Compound	Space group	Functional	Debye temperature (elastic) [K]
Zr₂AuB₂	No. 65	PBEsol	389.2
Ba4TiCoO8	Cmmm	PET-OMat-S (machine-learned potential)	384.4